Simulation summary

Within B2GP-PLYP-D3(BJ)//ωB97X-D3(BJ), the gas-phase dissociation Nb(SiMe3)Cl4 → Nb(SiMe3)Cl3 + Cl (remark: not checked against measurements) is found to have a BDE(0 K) of 3.46 eV.

Within PBE0-D3(BJ)//ωB97X-D3(BJ), the gas-phase dissociation TiCl3(hfac) → TiCl3 + hfac (hfac: hexafluoroacetylacetonato) (remark: not checked against measurements) is found to have a BDE(0 K) of 3.69 eV.

the gas-phase dissociation MgH(NEt2) → Mg(NEt2) + H was studied in ωB97M-V//ωB97X-D3(BJ) (remark: not checked against measurements), where its BDE(0 K) equals 3.15 eV.

Within PBE0-D3(BJ)//ωB97X-D3(BJ), the gas-phase dissociation MnCp(CO)2(OH2) → MnCp(CO)2 + H2O (remark: not checked against measurements; a ground state's spin is unsure) is found to have a BDE(0 K) of 0.41 eV.

Within B2GP-PLYP-D3(BJ)//ωB97X-D3(BJ), the gas-phase dissociation Co(CO)2(NO)(SMe2) → Co(CO)(NO)(SMe2) + CO (remark: not checked against measurements) is found to have a BDE(0 K) of 1.39 eV.

Pd(OH)(hfac)(g) → Pd(OH)(g) + hfac(g) (hfac: hexafluoroacetylacetonato) was studied in ωB97M-V//ωB97X-D3(BJ) (remark: not checked against measurements), where its BDE(0 K) equals 2.84 eV.

the gas-phase dissociation Ru(NH2)(hfac)(CO)2 → Ru(NH2)(hfac)(CO) + CO (hfac: hexafluoroacetylacetonato) was studied in r²SCAN-D4//ωB97X-D3(BJ) (remark: not checked against measurements; a ground state's spin is unsure), where its BDE(0 K) equals 1.81 eV.